Computed values

Calculations on Na2Ti2O4(OH)2·H2O [P2] with r2SCAN+rVV10 yield an E_form of -2.16 eV atom⁻¹.